Compound	System	Functional	Wiberg bond order from Al to the ligand's alcohol O	Al–O(carboxy) WBI	WBI_min(Al–OH2)	Highest Wiberg bond index (WBI) between Al and a coordinated water molecule
[Al(C₄H₄O₆)(H₂O)₄]⁺ in aqueous solution	octahedral, singlet, ligand bound by 1 alcohol O and 1 carboxyl O, protonated at alcohol O and carboxyl O; ligand, in any protonation state: L-tartrate	ωB97M-V/SMD//B3LYP-D4 with no outer waters	0.48	0.42	0.34	0.36